Calculated properties

With r²SCAN, we obtain for HfZrTi₂V₂Ru₂ (P4̄m2) (remark: not the ground state; doubtful; without LO-TO splitting) a highest optical phonon frequency at Γ of 263 cm-1.
Calculations on Mg2ZnO3 (P-3m1) with PBEsol yield an E_f of -2.35 eV atom⁻¹.